Simulation summary

PBEsol gives VWRhNi (Pmmm) a transverse wave speed c_T in a polycrystalline solid of 3.137 km/s and a Debye temperature Θ_D from the average sound velocity of 443.9 K.
PET-MAD-S 1.6 (machine-learned potential) gives Mg2Hg2TeSe3 (Fmm2) a transverse wave speed c_T in a polycrystalline solid of 1.562 km/s and a Debye temperature Θ_D from the average sound velocity of 169.3 K.
PET-OMAD-S (machine-learned potential) gives CaMg₃Te₄ (Pm3̄m) a transverse wave speed c_T in a polycrystalline solid of 2.475 km/s and a Debye temperature Θ_D from the average sound velocity of 271.2 K.
PET-OMAD-S (machine-learned potential) predicts that LuTi2AlGa3 (Fmm2) has a transverse wave speed c_T in a polycrystalline solid of 2.704 km/s and a Debye temperature Θ_D from the average sound velocity of 348.8 K.
HSE06 predicts that FeAuNi (I4mm) has a transverse wave speed c_T in a polycrystalline solid of 2.022 km/s and a Debye temperature Θ_D from the average sound velocity of 278.8 K.
PBEsol gives K₃NaCl₄ (Cmmm) a transverse wave speed c_T in a polycrystalline solid of 2.273 km/s and a Debye temperature Θ_D from the average sound velocity of 247.0 K.
HSE06 predicts that GaAl₃N₃P (Cm) has a transverse wave speed c_T in a polycrystalline solid of 4.863 km/s and a Debye temperature Θ_D from the average sound velocity of 688.1 K.
HISS gives K2LiBi (Cmcm) a transverse wave speed c_T in a polycrystalline solid of 1.603 km/s and a Debye temperature Θ_D from the average sound velocity of 158.1 K.